First-principles data

With HSE06, we obtain for the (0001) face of Co2IrSc4 [R-3m, no. 166] (14.2 Å thick layer) a workfunction of 2.89 eV.

Calculations on AgCu8In6Pd5Sn4 [Pm, no. 6] with r²SCAN yield a calculated energy gap of 0.00 eV.

Calculations on Y2Pt3CuGe4 [C222] with PBEsol yield a near-Fermi-level density of states (DOS, window half-width ≈ 0.4 eV) of 0.426 states/eV per atom.

Calculations on a neutral Sr-on-La antisite (site 3 of 3) in SrLa3Au4 [P4/mmm] (32-atom cell, from the pure elements) with PBEsol yield a formation energy of 0.09 eV.

Calculations on a two-dimensional crystal of Mo2Se3Te [C2/m, no. 12] (layer number N = 1) with optB88-vdW (remark: doubtful) yield an electron affinity (EA) of 4.25 eV.

With r²SCAN, we obtain for the (1 0 0) face of Au6HfPd2 [C2/m, no. 12] (11.7 Å thick layer) a specific surface energy of 1.07 J m⁻².

With HSE06, we obtain for Vac(Sc)^0 (14-fold site) in AlNiSc2 [Pmm2, no. 25] (32-atom simulation cell, with respect to the elemental phases) (remark: doubtful: it includes the strain energy of another functional's geometry) a formation energy of 2.50 eV.

Calculations on a sheet of HfVSnS6 [Cm] (2 layers) with r2SCAN+rVV10 yield a cleaving energy of 0.31 J m⁻².

With HSE06, we obtain for Ca4Bi4O8IBrCl2 [Cm] a mean atomic volume of 20.2 Å³/atom.

Calculations on Ba4CdMg3 [Im-3m, no. 229] with r²SCAN yield a longitudinal sound velocity v_l (polycrystalline) of 2.955 km s⁻¹, a polycrystalline shear wave velocity of 1.737 km s⁻¹ and an elastic Debye temperature θ_D of 166.3 K.

Calculations on the (1 0 0) face of MgSSe2Zn2 [I-4m2, no. 119] (4.0 Å thick layer) with HSE06 yield a nearest-neighbor distance averaged over all atoms of 2.344 Å, a z_max − z_min of the slab's atomic positions of 3.870 Å and a shortest interatomic distance d_min of 2.254 Å.

With SCAN, we obtain for Hf3Zr2WSi6C12 [P31m] a R at 589 nm of 28.93 %, a refractive index n (λ = 589 nm) of 3.058, an optical constant k at λ = 589 nm of 0.862, a refractive index n (λ = 193 nm) of 2.632 and an optical constant k at λ = 193 nm of 2.232.